Calculated properties

formula; symmetry; system; theory; result
C12H14Ru; P212121, no. 19; at 4.5 GPa; PET-OMAD-S+D3(BJ) (machine-learned potential); frequency of the lowest Γ-point optical mode (negative values denote imaginary frequencies) 48.18 1/cm
Mn2KF7; Cmmm, no. 65; -; PBEsol+DMFT; calculated band gap 2.6 eV